Computed values

1. orthorhombic hafnia (space group Pca2$_1$), Ta atom occupying a Hf lattice site paired with an Y atom occupying a Hf lattice site (TaHf–YHf), charge +1, spin 1/2, about C1 symmetry, nucleus: Hf with 7 O at 2.08 to 2.25 Å, 2.11 Å from the atom with the most spin: r2SCAN on HSE06 geometries (remark: the electron may be partly the host's own; the isotropic part lacks core polarization) isotropic component of the ¹⁷⁷Hf hyperfine tensor -18.2 MHz, ¹⁷⁷Hf anisotropic hyperfine parameter b (A∥ = a + 2b) -0.56 MHz
2. tetragonal hafnium orthosilicate (space group I4$_1$/amd), Mn atom occupying a Hf lattice site (MnHf), charge -1, spin 2, about C2v symmetry, nucleus: Hf with 8 O at 2.01 to 2.28 Å, 3.64 Å from the atom with the most spin, mean of 2 alike: HSE06 (remark: hardly checked against measurements for such a metal; the isotropic part lacks core polarization) isotropic component of the ¹⁷⁷Hf hyperfine tensor 0.62 MHz, ¹⁷⁷Hf anisotropic hyperfine parameter b (A∥ = a + 2b) 0.12 MHz
3. α-aluminum oxide (space group R$\bar{3}$c), Hf atom occupying an Al lattice site paired with a Mg atom occupying an Al lattice site (HfAl–MgAl), charge -1, spin 1/2, about C3 symmetry, nucleus: Hf with 6 O at 2.05 to 2.14 Å, part of the defect and with the most spin: r2SCAN on HSE06 geometries (remark: hardly checked against measurements for such a metal; the orbital term is left out, and may be large; the isotropic part lacks core polarization) isotropic component of the ¹⁷⁷Hf hyperfine tensor 90.2 MHz, ¹⁷⁷Hf anisotropic hyperfine parameter b (A∥ = a + 2b) 14.1 MHz
4. ordered Hf$_{0.5}$Zr$_{0.5}$O$_2$ (space group Pc), Sr atom occupying a Hf lattice site paired with a Ta atom occupying a Hf lattice site (SrHf–TaHf), polar orthorhombic phase, Hf and Zr in alternate (001) planes, charge 0, spin 1/2, about C1 symmetry, nucleus: Hf with 7 O at 2.03 to 2.26 Å, 2.08 Å from the atom with the most spin: HSE06 (remark: this charge is never the stable one; the isotropic part lacks core polarization) isotropic component of the ¹⁷⁷Hf hyperfine tensor -25.8 MHz, ¹⁷⁷Hf anisotropic hyperfine parameter b (A∥ = a + 2b) -0.82 MHz
5. aluminum nitride, Hf atom occupying an Al lattice site paired with a native N interstitial (Hf$_\text{Al}$–N$_\text{i}$), charge +1, spin 1/2, about C1 symmetry, nucleus: Hf with 6 N at 2.02 to 2.68 Å, part of the defect, 2.05 Å from the atom with the most spin: r2SCAN on HSE06 geometries (remark: the isotropic part lacks core polarization) isotropic component of the ¹⁷⁷Hf hyperfine tensor -16.9 MHz, ¹⁷⁷Hf anisotropic hyperfine parameter b (A∥ = a + 2b) 1.74 MHz